SOGGA predicts that a neutral vacant P site (next to 5 Co and 1 Ni) in Co3NiP4 [Pm] (32-atom supercell, referenced to the pure elements) (remark: doubtful: it includes the strain energy of another functional's geometry) has a defect formation energy of 1.62 eV.
r²SCAN+rVV10 predicts that a neutral Bi vacancy (6-fold site) in MnBi2S4 [C2/m] (28-atom cell, from the pure elements) (remark: not the ground state; doubtful: it includes the strain energy of another functional's geometry) has a defect formation energy of 2.67 eV.
PBEsol gives a neutral P vacancy (5-fold site) in Sc2Ru12P7 [P-6] (42-atom cell, from the pure elements) a defect formation energy of 4.73 eV.
r²SCAN+D3(BJ)-ATM predicts that a neutral vacant Li site in Li2TiF6 [P-31m] (27-atom supercell, referenced to the pure elements) has a defect formation energy of 7.84 eV.
r²SCAN+rVV10 predicts that a neutral interstitial He atom in K2FeO6I [Fm-3m] (40-atom supercell, referenced to the pure elements) (remark: not the ground state) has a defect formation energy of 1.75 eV.
PBEsol gives a neutral vacant O site (site 4 of 4) in CaMg2Ti2O7 [Imm2] (24-atom supercell, referenced to the pure elements) a defect formation energy of 5.50 eV.
SevenNet-l3i5 (machine-learned potential) gives a neutral Si antisite on the In site in Nb4InSiC2 [P-6m2] (32-atom supercell, referenced to the pure elements) a defect formation energy of -0.20 eV.
PET-OMAD-S (machine-learned potential) gives a neutral vacant Pt site (site 1 of 3) in La2ScPt4Al3 [P-4m2] (30-atom supercell, referenced to the pure elements) a defect formation energy of 1.94 eV.
BLYP gives a neutral Ca vacancy in CaNi4Sb2 [P42/mnm] (28-atom cell, from the pure elements) (remark: doubtful: it includes the strain energy of another functional's geometry) a defect formation energy of 1.66 eV.
r²SCAN+SOC gives a neutral Zn vacancy (site 6 of 6) in MgZn6Te7 [R3m] (42-atom cell, from the pure elements) (remark: doubtful: it includes the strain energy of another functional's geometry) a defect formation energy of 2.49 eV.
r2SCAN gives a neutral vacant Sc site (next to 8 Au and 6 In) in Sc2Au3In [P-3m1] (36-atom supercell, referenced to the pure elements) a defect formation energy of 2.58 eV.
MACE-MPA-0 (machine-learned potential) predicts that a neutral Co-on-V antisite in V6RhCo [Pm-3] (32-atom cell, from the pure elements) has a defect formation energy of 0.32 eV.